{"formula": "bare In0.5Ga0.5As(110) surface", "case": "O atom (bonded to Ru, and to 2 In of the surface) of intact adsorbed RuO4, coverage 0.69 per nm²", "xc": "r²SCAN ΔSCF on r²SCAN+rVV10 geometries", "remark": "not checked against measurements; the alloy is an ordered stand-in; a bond of the surface opens", "initial-state contribution to the oxygen 1s chemical shift from oxygen bonded to ruthenium in RuO4 vapour [eV]": -2.18}